Calculated properties

TiNaSSe [Pmm2, #25] / r2SCAN meta-GGA / net magnetic moment μ: 0.25 μB/atom
Co-Au-In compound Co7AuIn4 [P2/m, #10] / r2SCAN+rVV10 / net magnetic moment μ: 0.84 μB/atom
silver copper manganese oxide (AgCuMnO3) [Pnna, #52] / r2SCAN meta-GGA / net magnetic moment μ: 0.50 μB/atom
Mn2Pt3Ni3 [P4mm], +3% uniaxial strain along [100] / DFT-LDA / net magnetic moment μ: 1.05 μB/atom
FeRbSe2O8 [P321, #150] / PBE+U / net magnetic moment μ: 0.42 μB/atom
vanadium telluride (VTe2), two-dimensional crystal / DFT (PBE) / net magnetic moment μ: 0.33 μB/atom
Co3Pt2Cu3 [P4mm] / AM05 / net magnetic moment μ: 0.75 μB/atom
cesium vanadium fluoride (Cs3VF8) [P63mc, #186] / PBE+U / net magnetic moment μ: 0.00 μB/atom
Co3Pd5Ni2 [P3m1], +1.5% uniaxial strain along [11-20] / DFT (PBE) / net magnetic moment μ: 0.84 μB/atom
CdMnTe2 [Pm] / PBE+U / net magnetic moment μ: 0.00 μB/atom
W-Mn compound WMn [Cmmm, #65] / DFT (PBE) / net magnetic moment μ: 0.66 μB/atom
ilmenite-type SnMnO3, -3% (0001) biaxial strain / DFT (PBE) / net magnetic moment μ: 0.00 μB/atom
Ni8CN [P4/mmm, #123] / r2SCAN meta-GGA / net magnetic moment μ: 0.38 μB/atom
iron rhodium germanide (FeRhGe) [P-62m, #189], shear strain of +6.75% between the [11-20] and [1-100] directions / BLYP / net magnetic moment μ: 0.92 μB/atom
EuIr2P2 [P3221] / PBE+U / net magnetic moment μ: 1.40 μB/atom
VCdO2Se [P4/mmm, #123] / DFT (PBEsol) / net magnetic moment μ: 0.15 μB/atom